Calculations on Cu<sub>5</sub>Ge<sub>2</sub> in R-3m with DFT (r2SCAN) yield a mean Bader basin volume (Cu) of 12.5 Å³ and a mean Bader basin volume (Ge) of 15.9 Å³. Calculations on Ca<sub>8</sub>In<sub>2</sub>Ge in C2/m with DFT (r2SCAN) yield a mean Bader basin volume (Ca) of 19.3 Å³, a mean Bader basin volume (In) of 69.2 Å³ and a mean Bader basin volume (Ge) of 61.2 Å³. With r²SCAN+rVV10, we obtain for BaSrCuSi in R3m a mean Bader basin volume (Ba) of 39.0 Å³, a mean Bader basin volume (Sr) of 43.4 Å³, a mean Bader basin volume (Cu) of 21.2 Å³ and a mean Bader basin volume (Si) of 29.7 Å³. Calculations on LaAuSb<sub>2</sub> in P4/nmm with r²SCAN+rVV10 yield a mean Bader basin volume (La) of 22.4 Å³, a mean Bader basin volume (Au) of 22.4 Å³ and a mean Bader basin volume (Sb) of 29.7 Å³. Calculations on Ti<sub>2</sub>Cr<sub>3</sub>Co in R-3m with DFT (r2SCAN) yield a mean Bader basin volume (Ti) of 10.7 Å³, a mean Bader basin volume (Cr) of 14.2 Å³ and a mean Bader basin volume (Co) of 15.9 Å³. With DFT (r2SCAN), we obtain for MgRu2Si2 in P4/mbm a mean Bader basin volume (Mg) of 5.5 Å³, a mean Bader basin volume (Ru) of 19.3 Å³ and a mean Bader basin volume (Si) of 12.4 Å³. Calculations on CaSn5Te6 in C2/m with r²SCAN+rVV10 yield a mean Bader basin volume (Ca) of 15.0 Å³, a mean Bader basin volume (Sn) of 25.8 Å³ and a mean Bader basin volume (Te) of 39.9 Å³. With r²SCAN+rVV10, we obtain for Pb2ZnCl6 in C2/c a mean Bader basin volume (Pb) of 23.1 Å³, a mean Bader basin volume (Zn) of 12.0 Å³ and a mean Bader basin volume (Cl) of 29.5 Å³.